{"formula": "Ta", "sg": "Im-3m, cubic", "case": "bound vacancy–argon pair, Ar next to 9 Ta", "xc": "r²SCAN", "closest Ar-Ta contact [Å]": 2.66, "Ar offset from the closest perfect-lattice Ta position (a vacancy) [Å]": 0.69}